{"formula": "gaseous Re(OH)", "case": "name: hydroxorhenium", "xc": "binary-encounter-Bethe (BEB) theory on Hartree-Fock orbitals with an ωB97M-V threshold", "remark": "not checked against measurements; Hartree-Fock's electronic state may differ from DFT's", "Maxwell-averaged electron ionisation rate coefficient ⟨σv⟩ at Te = 2 eV [m³/s]": 5e-16, "Maxwell-averaged electron ionisation rate coefficient ⟨σv⟩ at Te = 3 eV [m³/s]": 2.9e-15, "Maxwell-averaged electron ionisation rate coefficient ⟨σv⟩ at Te = 5 eV [m³/s]": 1.4e-14, "Maxwell-averaged electron ionisation rate coefficient ⟨σv⟩ at Te = 10 eV [m³/s]": 6e-14}
{"formula": "Hf0.5Zr0.5O2 (T phase, P42/nmc symmetry)", "case": "εxx = εyy = +1% referred to the polar phase's (111) plane, this phase's own lowest-energy orientation, one SQS realization, Hf16Zr16O64", "xc": "r2SCAN+rVV10", "effective coordination number of hafnium": 6.5, "average length of bonds to Hf [Å]": 2.138, "effective coordination number of zirconium": 6.5, "average length of bonds to Zr [Å]": 2.152, "effective coordination number of oxygen": 3.2, "average length of bonds to O [Å]": 2.145}
{"formula": "bare tungsten(110) versus amorphous SiO2, OH coverage 4.1 nm⁻²", "case": "initial uptake of dichlorobis(cyclopentadienyl)hafnium with no inhibitor, p_precursor = 10 Pa", "xc": "transition-state theory on r2SCAN+rVV10 (no better than guessing on published processes)", "remark": "this method missed its lab check on sticking probabilities; first steps on ideal surfaces, not a film's selectivity; one patch of a glass that a learned potential made; the limits are for a further step that takes 1 s or no time; the reference surface relaxed to a lower form; the slab has a lower form; this approach missed its lab check on selectivity; uptake on SiO2 may be too low; uptake on W(110) may be too high", "lower limit of the common logarithm of the W(110)-to-SiO2 uptake-rate ratio at 150 °C": 0.0, "upper limit of the common logarithm of the uptake rate on W(110) divided by that on SiO2, 150 °C": 2.0}
{"formula": "O interstitial in 3:2:1 (In:Ga:Zn) amorphous In-Ga-Zn oxide", "case": "site geometry at q = 0: peroxide, O(1)–In 2.13, 2.27 Å, O(2)–In 2.23, 2.25, 2.34 Å", "xc": "HSE06", "remark": "a learned potential made the glass; not checked against measurements, and a related check on crystals missed; one site in one model", "(0/2−) transition level above the valence band [eV]": 1.47}